orthorhombic Rb₂PdO₂ (space group Immm) by PBEsol -> computed band gap 1.17 eV
Co2HfSi2 (space group Fmmm) by HISS -> computed band gap 0.00 eV
trigonal ordered Hf₀.₅Ti₀.₅SnC₂ (space group P3m1), -3% (11-20) biaxial strain by DD-RSH-CAM+SOC -> computed band gap 1.75 eV
trigonal ordered ZrS₀.₅Se₀.₅Te (space group P3m1), [11-20] axis strained by +1.6%, remaining dimensions unchanged by r2SCAN+D3(BJ) -> computed band gap 0.00 eV
monoclinic YAlTe₃ (space group P2₁/m) by HSE06 -> computed band gap 1.65 eV
trigonal K₂Mg₂Si₂O₇ (space group P-31m), pressure: 3 GPa by mTASK -> computed band gap 8.76 eV
monoclinic WNbRuCu (space group P2/m) by HSE06 -> computed band gap 0.00 eV
zinc-blende cadmium telluride by DD-RSH-CAM -> computed band gap 1.53 eV; vs lab value: band gap 1.44 eV (β, 300 K)
cubic Ta₆CuSn (space group Pm-3) by HSE06 -> computed band gap 0.00 eV
orthorhombic K₂PtS₂ (space group Cmc2₁), pressure: 2 GPa by evGW0@r2SCAN -> computed band gap 3.00 eV
rhombohedral In₂Al₅Sb₇ (space group R3m) by HSE06 -> computed band gap 1.21 eV
tetragonal ordered Mg₀.₇₅Zn₀.₂₅O (space group P4/nmm), -2.25% biaxial strain in (001), no Poisson relaxation by PBEsol -> computed band gap 2.66 eV
tetragonal perovskite lead titanate, -2.4% axial strain in the [100] direction by MS-B86bl -> computed band gap 2.19 eV
monoclinic sodium zirconate (space group C2/c) by HSE06 -> computed band gap 5.35 eV
trigonal ordered Mg₀.₅Cd₀.₅S₀.₅Se₀.₅ (space group P3m1), pressure: 1 GPa by HSE06 -> computed band gap 2.26 eV
La2GaNiB2N2 (space group P-4m2) by HSE06 -> computed band gap 0.00 eV